Simulation summary

- low-density amorphous InGaZnO$_{4}$ (5.53 g/cm³), Ga atom (bonded to 4 O at 1.83 to 1.85 Å), pristine structure from quench run 4: r2SCAN (remark: such values missed their lab check; a learned potential made the glass) nuclear quadrupole coupling constant C_Q of ⁷¹Ga 8.8 MHz, asymmetry parameter η of the electric field gradient tensor 0.88